Simulation summary

| compound | case | method | remark | result |
|---|---|---|---|---|
| gaseous WOBr | name: bromooxotungsten | B2GP-PLYP-D3(BJ)//ωB97X-D3(BJ) | the doublet is spin-contaminated, so the true gap may differ much | electronic energy of the S = 1/2 state relative to the S = 3/2 state 0.47 eV |
| thermal ALD cycle for NiSi₂ on the Si-terminated (111) face of NiSi₂ (first half-cycle Ni(C3H5)Cp, second half-cycle Si₂H₆) | doses: 10 Pa for 2 s then 100 Pa for 10 s, with 5 s purges | a mean-field microkinetic model on RPBE//rev-vdW-DF2 (worse than guessing on published processes) | this model missed its lab check; growth from the precursor alone may be false; the model has no sink for the precursor's carbon, so any that stays limits growth; no growth of NiSi2, with solid SiC favoured; that may be false, as this functional puts deposition too far uphill | net number of Ni atoms deposited per unit area per cycle at 100 °C 0.00 atoms/nm²; net number of Si atoms deposited per unit area per cycle at 100 °C 0.00 atoms/nm² |